First-principles data

the reaction CH3CH2OH* → CH3CHOH* + H* on Ru(0001) precovered with 4.9 C2H5 per nm², 1.02 nm² cell / RPBE//rev-vdW-DF2 (remark: not checked against measurements; the layer has a lower arrangement that the search missed; the search may have missed a lower arrangement of the layer) / reaction energy for separately adsorbed reactants and products 0.86 eV
InGaZnO₄ in a low-density amorphous state at 5.24 g/cm³, O atom (bonded to 2 In and 1 Zn; 2.79 Å from the defect) at an O vacancy with one H 3.1 Å away (charge -1; as H on metal; the missing O was bonded to 1 In, 2 Ga and 1 Zn; the metals nearest to the vacant site are Zn at 1.6 Å, In at 2.0 Å, Ga at 2.3 Å, In at 3.2 Å and Ga at 3.4 Å) / LAK on r2SCAN geometries (remark: such values missed their lab check; a learned potential made the glass; it may ionize in a larger cell; metals trap two of the electrons, and in HSE06 such forms are almost never as stable as charge +1) / ¹⁷O quadrupolar coupling constant C_Q 3.98 MHz
reaction Ta(Cp)* + H* → Ta* + CpH* on N-terminated ε-TaN(10-11) / r2SCAN+rVV10//rev-vdW-DF2 (remark: the same calculation in rev-vdW-DF2 missed its lab check; only an estimate, as no saddle converged) / energy barrier measured from the isolated adsorbed reactants 4.55 eV
BN, B primary knock-on atom (PKA), hexagonal BN structure, atom with 3 N neighbours, 192 atoms at 0 K, lattice from r2SCAN+rVV10, recoil direction [0.37 -1 0.63 0.62] (58° from a bond), passing 0.6 Å from the N atom 4.1 Å along the path, one run with a 39.1 eV recoil / r2SCAN molecular dynamics / E_kin of the PKA at 22.89 fs 1.72 eV / E_kin of the PKA at 35.22 fs 1.88 eV / E_kin of the PKA at 51.01 fs 1.80 eV / E_kin of the PKA at 77.38 fs 0.63 eV / E_kin of the PKA at 114.76 fs 0.23 eV / E_kin of the PKA at 171.68 fs 0.04 eV
adsorbed Ti monomer on the clean (001) surface of beta-Mo₂N / RPBE (remark: the same calculation in r2SCAN+rVV10 missed its lab check on barriers) / Ed (hopping, easiest direction) 0.505 eV
gas-phase formation of GeCl(OH)₃ and HCl from GeCl₂(OH)₂ and H₂O by protonolysis / ωB97M-V//ωB97X-D3(BJ) / Eckart tunnelling factor κ at 100 °C for the highest TS 1 / Eckart tunnelling factor κ at 200 °C for the highest TS 1 / Eckart tunnelling factor κ at 300 °C for the highest TS 1 / Eckart tunnelling factor κ at 400 °C for the highest TS 1
H-decorated O vacancy near the interface of amorphous HfO₂ on amorphous Al₂O₃, 0.1 Å from interface 1 on the amorphous Al₂O₃ side / HISS (remark: one site in one model; a metastable level in HSE06; the same calculation in HSE06 missed its lab check) / thermodynamic transition level ε(0/-1) relative to the valence band maximum of amorphous HfO₂ 5.21 eV
HfSiO4 [I41/amd], F on O's site next to interstitial H, charge +1, spin 1/2, about C1 symmetry, nucleus: Hf with 8 O at 2.11 to 2.27 Å, 4.11 Å from the atom with the most spin / r2SCAN on HSE06 geometries (remark: this charge is never the stable one) / spin density integrated over the atom's Voronoi cell 0.006 electrons
silanol-terminated SiO₂(101) in the α-cristobalite structure, αOH = 4.9 OH/nm² (single silanols only), reaction O-H* + VCp2 → O-V(C5H5)* + CpH (first ligand exchange), surface supercell of 1.63 nm² / r2SCAN+rVV10 / qB(reacting O, TS) -1.51 e / qB(reacting H, TS) 0.46 e / qB(reacting V, TS) 1.36 e
reaction AlH(CH3)2* → Al(CH3)2* + H* on Al-terminated γ-TiAl(110) precovered with 7.3 I per nm², A = 1.37 nm² / RPBE//rev-vdW-DF2 (remark: the layer has a lower arrangement that the search missed; the surface itself rearranges; counts from the reactant's rearranged layer; the search may have missed a lower arrangement of the layer; may include a further rebuilding of the surface; the barrier may be too low, as DFT didn't follow the whole path; any barrier to entering the layer is left out) / ETS − E(gas-phase reactant) 0.20 eV
the reactant complex of the gas-phase abstraction Al(CH3CH(CH3)O)(CH3)2 + Br → Al(CH3C(CH3)O)(CH3)2 + HBr, doublet / r2SCAN-D4//ωB97X-D3(BJ) (remark: not checked against measurements) / relative enthalpy ΔH at 298 K (isolated reactants taken as zero) -153.6 kJ/mol
OH/H-terminated GaN(101̄0) (one OH on each surface Ga, one H on each surface N), band of the symmetric Ga-N stretch of NH bonded to three Ga (7 modes per cell), simulation cell of 1.0 nm² / r2SCAN+rVV10 (remark: less sure, as it couples to atoms that were held) / harmonic wave number of the lowest-energy mode in the band 446 cm⁻¹ / position of the band's highest-lying mode in the harmonic approximation 496 cm⁻¹
pristine W(110), F atom (bonded to N; one of 3 alike) of intact adsorbed NF3, 0.88 nm⁻² coverage / RPBE ΔSCF on r2SCAN+rVV10 geometries (remark: not checked against measurements; at best metastable, as a reacted form is lower) / ΔBE(F 1s) vs. F bonded to N in NF₃(g) (adsorbate-free surface work function Φ added) -4.01 eV
interstitial H near the interface of Al2O3 on cation-terminated In0.5Ga0.5As(001), 0.1 Å into the amorphous Al2O3 from interface 1, the upper cation-terminated (001) face of In0.5Ga0.5As against Al2O3, bonded to 1 O at charge +1, bonded to 1 O at charge -1 / TASK (remark: one site in one model; one charge is only metastable; the H stays a proton, with its electrons on the stack's own atoms; the same calculation in HSE06 missed its lab check) / E(+1/0) − EV, with EV of In₀.₅Ga₀.₅As 1.11 eV / E(+1/-1) − EV, with EV of In₀.₅Ga₀.₅As 0.97 eV / E(0/-1) − EV, with EV of In₀.₅Ga₀.₅As 0.84 eV
hydroxylated α-Al₂O₃(0001) surface bearing 15.3 bridging OH per nm², reaction O-H* + BEt3 → O-BEt2* + C2H6 (first ligand exchange), simulation cell of area 1.37 nm² / r2SCAN+rVV10 / ΔZPE of adsorption prior to reaction 0.00 eV
polar orthorhombic (Pca21) HfO₂ with La on 6.25% of the cation sites and P on 6.25% of the cation sites, cell and ions relaxed to zero stress, single Hf₂₈La₂P₂O₆₄ SQS cell, single-domain state, 1 along the long axis, 3 along P measured from the fluorite phase / r2SCAN (remark: not checked against measurements) / piezoelectric stress coefficient e33 -2.07 C/m² / piezoelectric stress coefficient e31 -2.09 C/m² / piezoelectric stress coefficient e32 -1.90 C/m² / piezoelectric stress coefficient e15 0.21 C/m² / piezoelectric stress coefficient e24 -0.08 C/m²
diffusion of the interstitial H along the coincidence interface of Al3Sc(111) with Ti(0001), 1:4 surface unit cells, twist angle 0°, in-plane strain in Ti of -1.6% and -1.6% / PBEsol (remark: the same calculation in r2SCAN missed its lab check; an idealized interface) / E_seg relative to the same defect in bulk Al₃Sc (negative = bound) -1.34 eV
isolated Co atom dissolved in a-SiOₓ of composition x = 1.5, charge +1 e, most stable site in each amorphous cell, cell-averaged / r2SCAN (remark: this method missed its lab check; the glass is a bond-switching model) / first-neighbour distance of the Co atom 2.09 Å
pristine (101̄0) face of AlN, ordered monolayer of the carboxylic acid C7H6O2 (R-COOH → RCOO* + H*, R = phenyl, H* on a surface anion), 3.24 molecules/nm², 1 per cell / rev-vdW-DF2 (remark: this kind of calculation missed its lab check) / monolayer thickness (top atom of the uncoated surface to top atom of the molecules, excluding H) 5.3 Å
non-crystalline In-Zn oxide of metal composition In:Zn = 2:1, In atom (neighbours O at 2.18, 2.19, 2.20, 2.20 and 2.23 Å; H at 1.92 Å; nearest metal In at 3.03 Å; 1.92 Å from the defect) at an O vacancy holding one H (charge -1; as H on metal; the missing O was bonded to 3 In; nearest metals In at 1.7 Å, In at 1.9 Å, In at 2.2 Å, In at 3.3 Å and In at 3.7 Å) / HSE06 ΔSCF on r2SCAN geometries (remark: not checked against measurements; a learned potential made the glass; it may ionize in a larger cell; metals trap two of the electrons, and in HSE06 such forms are almost never as stable as charge +1; without the cell's charged background, about 0.2 eV higher per unit of positive charge) / In 3d binding energy relative to the average for indium in the defect-free film 0.38 eV
antimonselite (Sb₂Se₃), vanadium on the Sb site, Wyckoff 4c, CN = 5 (Se), d_avg = 2.84 Å / HSE06 / shortest V–Se separation, defect charge +1 2.23 Å / displacement of V from the lattice site in charge state +1 0.72 Å / shortest V–Se separation, defect charge 0 2.38 Å / displacement of V from the lattice site in charge state 0 0.45 Å / shortest V–Se separation, defect charge -1 2.56 Å / displacement of V from the lattice site in charge state -1 0.23 Å
2H-WSe2 [P63/mmc], N on Se's site next to Ta on W's site, 2H polytype, at the measured lattice, charge 0, Cs symmetry, local vibrational mode: the 3rd highest of 4 / r2SCAN / mode frequency (harmonic) 559 cm⁻¹ / harmonic LVM frequency (defect nitrogen as ¹⁵N instead of ¹⁴N) 541 cm⁻¹
ZrHfO₄ [Pc, no. 7], Sr on the Hf site, μ_tot(q = +1) = 1 μB, μ_tot(q = 0) = 0 μB / r2SCAN (remark: the same atoms are lower as another defect) / mass-weighted structural difference ΔQ = (Σ mi ΔR_i²)^½ between charge states +1 and 0 2.70 amu^½ Å / maximum atomic displacement between charge states +1 and 0 0.27 Å
gaseous Zr(OMe)4(OMe2)⁻, doublet, in loosely held pieces, anion of: (dimethyl ether)tetramethoxozirconium / ωB97X-D3(BJ) / zero-point vibrational energy (ZPVE) 6.466 eV